First-principles data

* GeSi₃ [P4̄m2], Fe_{Ge}, alloy with an ordered atomic arrangement: r²SCAN with HSE06 band edges (remark: a further charge may be stable; this method missed its lab check) most positive thermodynamically stable charge state 0.00 e, lower end of the stable charge-state range -1 e
* 2H-WSe₂ [P6₃/mmc], Si_{Se}: DD-RSH-CAM most positive thermodynamically stable charge state 0.00 e
* monoclinic As2Se3 [P21/c], Sn on Se's site, on the 4e site with 2 As neighbours at a mean 2.41 Å: DD-RSH-CAM (remark: a further charge may be stable) most positive thermodynamically stable charge state 2 e, lower end of the stable charge-state range -2 e
* rutile TiO₂ [P4₂/mnm], Ruᵢ: r²SCAN with HSE06 band edges (remark: a lower state may be missing; a further charge may be stable) most positive thermodynamically stable charge state 6 e, lower end of the stable charge-state range 0.00 e
* alpha-Ga₂O₃ [R3̄c], Feᵢ: r²SCAN with HSE06 band edges (remark: a lower state may be missing; a further charge may be stable) most positive thermodynamically stable charge state 4 e, lower end of the stable charge-state range 0.00 e
* 3C-SiC [F-43m], Mo on Si's site: HSE06 most positive thermodynamically stable charge state 2 e, lower end of the stable charge-state range 0.00 e
* hexagonal InN, Cl_{N}: DD-RSH-CAM (remark: a further charge may be stable; this method missed its lab check) most positive thermodynamically stable charge state 2 e, lower end of the stable charge-state range 0.00 e
* wurtzite BeO, Moᵢ: HSE06 (remark: a lower state may be missing; the carriers may be the host's own; a charge may not be stable; the guest may have taken a host atom's site; a further charge may be stable; this method missed its lab check) most positive thermodynamically stable charge state 5 e
* polar orthorhombic ZrO₂, Si_{O}, 4a site, nearest neighbours 3 Zr + 1 O, d_avg = 2.23 Å: DD-RSH-CAM (remark: a further charge may be stable) most positive thermodynamically stable charge state 4 e, lower end of the stable charge-state range -2 e
* trigonal YOF, Nᵢ: HSE06 (remark: a lower state may be missing; a further charge may be stable; the carriers may be the host's own; a charge may not be stable; this method missed its lab check) most positive thermodynamically stable charge state 3 e
* cubic BAs [F-43m], interstitial Cr: r²SCAN with HSE06 band edges (remark: a lower state may be missing; a further charge may be stable; a charge may not be stable) most positive thermodynamically stable charge state 2 e
* wurtzite ZnO, Ir_{Zn}: HSE06 (remark: a further charge may be stable) most positive thermodynamically stable charge state 3 e, lower end of the stable charge-state range 0.00 e
* 2H-MoTe2 [P63/mmc], Sb on Te's site: r²SCAN+rVV10 with HSE06 band edges (remark: a further charge may be stable; this method missed its lab check) most positive thermodynamically stable charge state 0.00 e, lower end of the stable charge-state range -1 e
* ZnInGaO₄ [R3m], Mn_{Zn}: r²SCAN with HSE06 band edges (remark: this method missed its lab check) most positive thermodynamically stable charge state 3 e, lower end of the stable charge-state range 0.00 e
* ferroelectric LiTaO₃ [R3c], Fᵢ: DD-RSH-CAM (remark: a lower state may be missing; the carriers may be the host's own; a charge may not be stable; the guest may have taken a host atom's site; a further charge may be stable; this method missed its lab check) most positive thermodynamically stable charge state 5 e
* tetragonal PbTiO₃, Bi_{Pb}: DD-RSH-CAM (remark: a further charge may be stable; this method missed its lab check) most positive thermodynamically stable charge state 1 e, lower end of the stable charge-state range 0.00 e
* CdI2-type HfS₂, Naᵢ: DD-RSH-CAM (remark: a lower state may be missing; this method missed its lab check) most positive thermodynamically stable charge state 1 e, lower end of the stable charge-state range 0.00 e
* rhombohedral BaTiO₃ [R3m], Cu_{Ti}: HSE06 (remark: a further charge may be stable; this method missed its lab check) most positive thermodynamically stable charge state 0.00 e, lower end of the stable charge-state range -3 e
* vanadium–vacancy pair, with V substituting for Mo and the vacancy on the S sublattice, in free-standing single-layer 2H-MoS₂: dielectric-dependent range-separated hybrid r²SCAN maximum stable defect charge q_max 1 e, lowest accessible stable charge state q -1 e
* alpha-GeTe [R3m], Asᵢ: r²SCAN+rVV10 with HSE06 band edges (remark: a lower state may be missing; this method missed its lab check) most positive thermodynamically stable charge state 1 e, lower end of the stable charge-state range -1 e
* HfZrO₄ [P2₁], Al_{Zr}, alloy with an ordered atomic arrangement: r²SCAN with HSE06 band edges (remark: a further charge may be stable; this method missed its lab check) most positive thermodynamically stable charge state 1 e, lower end of the stable charge-state range -1 e
* orthorhombic GeSe, As_{Ge}: r²SCAN+rVV10 with HSE06 band edges (remark: this method missed its lab check) most positive thermodynamically stable charge state 1 e, lower end of the stable charge-state range -1 e
* rutile SnO2 [P42/mnm], interstitial Li: DD-RSH-CAM (remark: a lower state may be missing; this method missed its lab check) most positive thermodynamically stable charge state 1 e, lower end of the stable charge-state range 0.00 e
* zinc-blende AlP [F4̄3m], C_{P}: r²SCAN with HSE06 band edges (remark: this method missed its lab check) most positive thermodynamically stable charge state 0.00 e, lower end of the stable charge-state range -1 e